r²SCAN on HSE06 geometries gives a P substitutional on N neighboring a P substitutional on N (P_{N}–P_{N}) in GaN (charge +1, spin 1/2, about Cs symmetry, nucleus: Ga with 2 N at 1.87 Å and 2 P at 2.23 Å, 2.23 Å from the atom with the most spin) (remark: this charge is never the stable one; the sign means little, as η is near 1) a ⁶⁹Ga nuclear quadrupole coupling eQV_zz/h of 33.1 MHz.
DD-PBE0 on HSE06 geometries gives a Hf substitutional on Ga neighboring a Zn substitutional on Ga (Hf_{Ga}–Zn_{Ga}) in beta-Ga2O3 (charge +1, spin 1/2, on the Ga site with 4 O at a mean 1.84 Å and the Ga site with 6 O at a mean 2.00 Å, about C1 symmetry, nucleus: Ga with 4 O at 1.81 to 1.90 Å, 1.9 Å from the atom with the most spin) a ⁶⁹Ga nuclear quadrupole coupling eQV_zz/h of 29.3 MHz and a ∫(ρ↑ − ρ↓) dV over the atom's Voronoi cell of -0.005 electrons.